{"formula": "Al3BP4", "case": "2D form", "xc": "PBEsol", "EA [eV]": 3.9}
{"formula": "NbTiSi4", "sg": "F222, #22", "case": "zirconium-for-titanium substitution (ZrTi), 1/6 substitution", "xc": "r2SCAN", "substitution energy E_sub [eV]": 0.2}
{"formula": "ordered WS0.5Se1.5", "sg": "P-6m2, #187", "case": "iodine-for-selenium substitution (ISe) (site 3 of 3), 1/18 substitution", "xc": "r2SCAN+D3(BJ)", "substitution energy E_sub [eV]": 2.0}
{"formula": "ordered Sn0.5Si0.25Ge0.25O2", "sg": "Immm, #71", "xc": "PBE", "conduction-band effective mass [m₀]": 0.21}
{"formula": "hcp Ag", "case": "(11-20) surface plane, 8.6 Å thick film", "xc": "PBE", "remark": "doubtful: it includes the strain energy of another functional's geometry", "surface energy [J/m²]": 0.9, "experiment": "Ag (Fm-3m): mean surface energy = 1.14 J/m² (crystal-vapor)"}
{"formula": "ordered In0.6Al0.4As0.2Sb0.8", "sg": "Cm, #8", "case": "cadmium-for-indium substitution (CdIn) (site 2 of 3), 1/9 substitution", "xc": "PBEsol+D3", "calculated occupied-unoccupied gap [eV]": 0.000}
{"formula": "FeO", "sg": "P4_2/mmc, #131", "case": "(101) surface plane, 9.9 Å thick film", "xc": "LDA+U", "remark": "not the ground state", "highest spin moment of any atom [Bohr magnetons]": 3.737}
{"formula": "Ge2SiN4", "sg": "R3m, #160", "xc": "HSEsol", "calculated largest gap near EF [eV]": 3.039, "calculated occupied-unoccupied gap [eV]": 3.039}
{"formula": "In9Co2K", "sg": "P6/mmm, #191", "case": "nickel-for-cobalt substitution (NiCo), 1/4 substitution", "xc": "PBEsol", "lattice parameter a [Å]": 8.698, "unit cell dimension c [Å]": 4.221, "average distance from the dopant site to its 9 nearest neighbors [Å]": 2.731, "relative variation of the volume per atom [%]": 0.417}
{"formula": "GaLiO2", "sg": "P4/mmm, #123", "case": "(110) surface plane, 6.4 Å thick film", "xc": "PBE+D3(BJ)", "surface energy [J/m²]": 0.9}
{"formula": "RbFe2Bi2", "sg": "I4/mmm", "xc": "MACE-MPA-0 (machine-learned potential)", "enthalpy of formation [eV/atom]": 0.2}
{"formula": "Si2GeN4", "sg": "P2_1/m, #11", "xc": "LDA", "cell volume per atom [Å³/atom]": 11}
{"formula": "MoW3S8", "case": "sheet", "xc": "HSE06", "calculated band gap [eV]": 2.4}
{"formula": "Cu3InO2", "sg": "R-3m, #166", "case": "(0001) surface plane, 6.5 Å thick film", "xc": "MACE-MPA-0 (machine-learned potential)", "surface energy [J/m²]": 0.1}
{"formula": "ordered Hf0.25Zr0.25Ti0.5O2", "sg": "Pm, #6", "case": "neutral zirconium-on-titanium antisite defect (ZrTi) (site 1 of 2), 24 atoms per supercell, pure elements as reference", "xc": "r2SCAN", "remark": "doubtful: it includes the strain energy of another functional's geometry", "ΔEf [eV]": -0.8}
{"formula": "BiLiSeTe", "sg": "Pmn2_1, #31", "xc": "PBEsol", "harmonic average of the effective mass of holes over crystal directions [m₀]": 0.585, "shear modulus (VRH average) [GPa]": 14.81, "modulus of elasticity (Hill average) [GPa]": 38.11, "Poisson's ratio (Hill)": 0.287, "polycrystalline longitudinal sound velocity [km s⁻¹]": 2.751}
{"formula": "Al2Ta3Ti3C4", "sg": "P3m1, #156", "xc": "SCAN", "density of states within about 0.4 eV of the Fermi energy [states/eV per atom]": 0.302}
{"formula": "Co2ZnS4", "sg": "I4_1/amd, #141", "case": "manganese-for-cobalt substitution (MnCo), 1/8 substitution", "xc": "PBE", "cell spin magnetic moment [Bohr magnetons]": 2, "highest spin moment of any atom [Bohr magnetons]": 2.054}
{"formula": "HfSi4C5", "sg": "I-4", "case": "neutral Si-on-C antisite (next to 1 Hf and 3 Si), 40-atom cell, from the pure elements", "xc": "revTPSS", "remark": "doubtful: it includes the strain energy of another functional's geometry", "ΔEf [eV]": 3.0}
{"formula": "K4HfCS6", "sg": "Imm2", "case": "(010) surface, 11.3 Å film", "xc": "LDA", "remark": "doubtful: it includes the strain energy of another functional's geometry", "surface energy [J/m²]": 0.3}
{"formula": "GaCuSSe", "sg": "Cc, #9", "case": "(010) surface plane, 11.5 Å thick film", "xc": "HSE06", "ionization potential [eV]": 6.0}
{"formula": "PtCu3", "sg": "Pm-3m", "case": "(111) surface, 10.8 Å film", "xc": "PBE", "mean nearest-neighbour distance [Å]": 2.611, "slab thickness d between the centres of the outermost atoms [Å]": 8.572, "closest atom–atom distance [Å]": 2.595}
{"formula": "ordered Ga0.6Al0.4P0.4As0.6", "sg": "R3m, #160", "case": "(11-20) surface plane, 8.0 Å thick film", "xc": "SCAN", "EA [eV]": 4.1}
{"formula": "SnZnN2", "sg": "Pca2_1, #29", "case": "(100) surface plane, 11.8 Å thick film", "xc": "PBE", "ionization potential [eV]": 5.0}
{"formula": "AlGaNAs", "sg": "R3m, #160", "case": "(11-20) surface plane, 5.3 Å thick film", "xc": "r2SCAN+rVV10", "ionization potential [eV]": 5.1}
{"formula": "ZrTiSe4", "sg": "P2/m", "xc": "vdW-DF-cx", "remark": "doubtful: it includes the strain energy of another functional's geometry", "enthalpy of formation [eV/atom]": -1.3}
{"formula": "Al3As2Bi", "sg": "I-4m2, #119", "xc": "HSE06@PBE", "calculated band gap [eV]": 1.3}
{"formula": "Bi4Te3Se3", "case": "sheet", "xc": "PBE", "ionization potential [eV]": 5.6}
{"formula": "ordered Ga0.5Al0.5N", "sg": "R3m, #160", "case": "neutral gallium-on-aluminum antisite defect (GaAl), 28 atoms per supercell, pure elements as reference", "xc": "r2SCAN", "ΔEf [eV]": 1.9}
{"formula": "Si2GeP3", "case": "2D form", "xc": "PBEsol", "remark": "doubtful: the result may have an error that comes from the set-up or the analysis", "ionization potential [eV]": 5.8}
{"formula": "Ga2O3", "sg": "Pbcn, #60", "xc": "PBE+D3(BJ)", "remark": "doubtful: it includes the strain energy of another functional's geometry", "enthalpy of formation [eV/atom]": -1.8, "experiment": "Ga2O3 (C2/m): formation enthalpy = -259.9 kcal/mol (298 K)"}
{"formula": "PbSrBr2I2", "sg": "C2/m, #12", "xc": "HSE06@PBE", "calculated band gap [eV]": 3.4}